Calculated properties

Q: What does SevenNet-0 (machine-learned potential) give for AlAs2In2Sb in P3m1, no. 156 (at 6 GPa) (remark: without LO-TO splitting)?
A: The top zone-centre optical mode is 324 cm-1.

Q: What does PET-MAD-S 1.6 (machine-learned potential) give for FLu3Si2 in P-4m2, no. 115 (remark: doubtful: it relaxed to a cell whose proportions differ from the given one's by over 8%)?
A: The softest optical mode frequency at q = 0 (negative if unstable) is 57.44 cm-1.

Q: What does r2SCAN give for C2Ge2HfSi3 in P3m1, no. 156?
A: The density of states N(E) averaged over approximately E_F ± 0.2 eV is 0.268 states/eV per atom.

Q: What does PBE give for CTa in Fm-3m, no. 225 (on the lattice of VC)?
A: The average nearest-neighbor distance is 2.079 Å and the average nearest-neighbor distance at the 6-coordinate Ta site is 2.079 Å.

Q: What does HSE06@PBE give for MgSe2Zn in P3m1, no. 156?
A: The theoretical electronic band gap is 2.49 eV.

Task: estimate the optB88-vdW result for GaInN3Sc in Imm2, no. 44 (remark: without LO-TO splitting).
Answer: top zone-centre optical mode 613 cm-1

Task: estimate the r2SCAN result for Ge2Si2TaW in C2, no. 5.
Answer: ΔE_f -0.07 eV atom⁻¹

Task: estimate the PBEsol result for Ti2NbCN2 in P-3m1 (-1.5% biaxial strain in the (0001) plane).
Answer: cell volume per atom 9.7 Å^3/atom

Task: estimate the r2SCAN+D4 result for Al2AsGa2P3 in Pm, no. 6 (-0.8% uniaxial strain along [100]).
Answer: harmonic average of the effective mass of holes over crystal directions 0.333 mₑ

Task: estimate the PBE result for AuGaSe2 in P3m1 (remark: doubtful).
Answer: average electron speed at the Fermi level 2.896 10⁵ m/s

Task: estimate the LDA result for TaTe2 in R-3m, no. 166 (+3% uniaxial strain along [11-20]) (remark: without LO-TO splitting).
Answer: top zone-centre optical mode 215 cm-1

Task: estimate the vdW-DF-C09 result for Co8NbTiW2 in P3m1, no. 156 (remark: doubtful).
Answer: magnetization M 0.00 μB/atom

Q: What does SevenNet-l3i5 (machine-learned potential) give for BaCuSnSe4 in I4mm?
A: The softest optical mode frequency at q = 0 (negative if unstable) is 21.03 cm-1.

Q: What does PBEsol give for CdHgS2 in P-4m2, no. 115 (-2% uniaxial strain along [110])?
A: The softest optical mode frequency at q = 0 (negative if unstable) is 33.70 cm-1.

Task: estimate the LDA result for CrN2W in P-6m2, no. 187 (-0.5% biaxial strain in the (0001) plane).
Answer: theoretical electronic band gap 0.00 eV

Task: estimate the SevenNet-l3i5 (machine-learned potential) result for Ag2AuSn in P-6m2, no. 187.
Answer: cell volume per atom 22.6 Å^3/atom